Simulation summary

crystal, case, method, remark, mean magnitude of the ¹¹⁵In quadrupolar coupling constant C_Q over 10 sites where that atom is In [MHz], "¹¹⁵In quadrupole coupling e²qQ/h (C_Q), smallest magnitude among 10 sites occupied by In [MHz]", "unsigned quadrupolar coupling C_Q of the ¹¹⁵In nucleus, greatest value among 10 sites where the species is In [MHz]", standard deviation (1σ) of the magnitude of the ¹¹⁵In quadrupolar coupling constant C_Q over 10 In sites [MHz], size of the quadrupole coupling C_Q of ¹¹⁵In (mean over the 5 sites where it's bonded to 4 O and 1 H) [MHz], size of the quadrupole coupling C_Q of ¹¹⁵In (mean over the 5 sites where it's bonded to 5 O and 1 H) [MHz]
"InGaZnO4 (amorphous, low density, 5.24 g/cm³)", nearest metal to an H on metal at interstitial H (charge -1), LAK on r²SCAN geometries, "such values missed their lab check, which had only other elements; a learned potential made the glass; some sites include a lasting rearrangement of the glass; most sites probably have a lower form", 291, 197, 443, 88, 321, 261